Simulation summary

SevenNet-l3i5 (machine-learned potential) gives orthorhombic PtAgGa2 in Pmc2_1, orthorhombic a volume per atom of 17.8 A^3/atom.
evGW@r²SCAN gives Te substituting for Br in Y2O2BrI in P4mm (1 in 4) a calculated maximum gap around the Fermi energy of 2.787 eV and a calculated occupied-unoccupied gap of 1.833 eV.